Calculated properties

formula & case & method & result \\
\hline
gas-phase reaction Si(CH3)3(NHSi(CH3)3) + SiF(OH)(OSiH3)2 → Si(CH3)3(OSiF(OSiH3)2) + Si(CH3)3(NH2) & second reactant: a molecular model of a silanol beside a fluoride; surface modeled: silica & ωB97M-V//ωB97X-D3(BJ) & κ_Eck at 100 °C for the highest-lying TS 1; κ_Eck at 200 °C for the highest-lying TS 1; κ_Eck at 300 °C for the highest-lying TS 1; κ_Eck at 400 °C for the highest-lying TS 1 \\
formation of MoO(OH)ClI2 from MoO2I2 and HCl via gas-phase addition & - & ωB97M-V//ωB97X-D3(BJ) & κ_Eck at 100 °C for the highest-lying TS 2; κ_Eck at 200 °C for the highest-lying TS 1.5; κ_Eck at 300 °C for the highest-lying TS 1.3; κ_Eck at 400 °C for the highest-lying TS 1.2 \\
gas-phase reaction MoCl5 + N2H4 → Mo(NH2NH)Cl4 + HCl & - & ωB97M-V//ωB97X-D3(BJ) & κ_Eck at 100 °C for the highest-lying TS 1; κ_Eck at 200 °C for the highest-lying TS 1; κ_Eck at 300 °C for the highest-lying TS 1; κ_Eck at 400 °C for the highest-lying TS 1 \\
gas-phase ligand exchange Ir(acac)(cod) + BH3 → IrH(cod) + BH2OC(CH3)(CHC(CH3)(O)) & acac: acetylacetonate, cod: 1,5-cyclooctadiene & ωB97M-V//ωB97X-D3(BJ) & κ_Eck at 100 °C for the highest-lying TS 1; κ_Eck at 200 °C for the highest-lying TS 1; κ_Eck at 300 °C for the highest-lying TS 1; κ_Eck at 400 °C for the highest-lying TS 1 \\
gas-phase reaction between AlH(CH3)2 and CH3 yielding Al(CH3)2 and CH4 by abstraction & - & ωB97M-V//ωB97X-D3(BJ) & κ_Eck at 100 °C for the highest-lying TS 2.3; κ_Eck at 200 °C for the highest-lying TS 1.7; κ_Eck at 300 °C for the highest-lying TS 1.4; κ_Eck at 400 °C for the highest-lying TS 1.3 \\
the gas-phase ligand exchange SiH2Cl2 + Al(C2H5)3 → SiHCl2CH2CH3 + AlH(C2H5)2 & - & ωB97M-V//ωB97X-D3(BJ) & κ_Eck at 100 °C for the highest-lying TS 1; κ_Eck at 200 °C for the highest-lying TS 1; κ_Eck at 300 °C for the highest-lying TS 1; κ_Eck at 400 °C for the highest-lying TS 1 \\
vapor-phase conversion of [Ni(tmeda)Cl2] and SiH2Cl2 into [NiH(tmeda)Cl] and SiHCl3 via exchange of ligands & tmeda: tetramethylethylenediamine & ωB97M-V//ωB97X-D3(BJ) & κ_Eck at 100 °C for the highest-lying TS 1; κ_Eck at 200 °C for the highest-lying TS 1; κ_Eck at 300 °C for the highest-lying TS 1; κ_Eck at 400 °C for the highest-lying TS 1 \\
gas-phase reaction between SiH2Cl2 and NH2 yielding SiHCl2 and NH3 by abstraction & - & ωB97M-V//ωB97X-D3(BJ) & κ_Eck at 100 °C for the highest-lying TS 1.9; κ_Eck at 200 °C for the highest-lying TS 1.5; κ_Eck at 300 °C for the highest-lying TS 1.3; κ_Eck at 400 °C for the highest-lying TS 1.2 \\
the gas-phase silylation TiCpCl3 + SiH4 → Ti(SiH3)Cl3 + CpH & - & ωB97M-V//ωB97X-D3(BJ) & κ_Eck at 100 °C for the highest-lying TS 2.3; κ_Eck at 200 °C for the highest-lying TS 1.6; κ_Eck at 300 °C for the highest-lying TS 1.4; κ_Eck at 400 °C for the highest-lying TS 1.3 \\
gas-phase reaction CoCp(CO)2 + Si(OH)4 → Co(OSi(OH)3)(CO)2 + CpH & second reactant: a molecular model of a silanol, in a model with no Si-H; surface modeled: silica & ωB97M-V//ωB97X-D3(BJ) & Eckart tunnelling correction κ (triplet path, highest transition state, 100 °C) 1; Eckart tunnelling correction κ (triplet path, highest transition state, 200 °C) 1; Eckart tunnelling correction κ (triplet path, highest transition state, 300 °C) 1; Eckart tunnelling correction κ (triplet path, highest transition state, 400 °C) 1 \\
the gas-phase oxidative addition RhCp(CO) + CH3OH → RhH(CH3O)Cp(CO) & - & ωB97M-V//ωB97X-D3(BJ) & κ_Eck at 100 °C for the highest-lying TS 2.2; κ_Eck at 200 °C for the highest-lying TS 1.7; κ_Eck at 300 °C for the highest-lying TS 1.4; κ_Eck at 400 °C for the highest-lying TS 1.3 \\
ligand redistribution WF6(g) + SiH2I2(g) → WF5I(g) + SiH2FI(g) & - & ωB97M-V//ωB97X-D3(BJ) & κ_Eck at 100 °C for the highest-lying TS 1; κ_Eck at 200 °C for the highest-lying TS 1; κ_Eck at 300 °C for the highest-lying TS 1; κ_Eck at 400 °C for the highest-lying TS 1 \\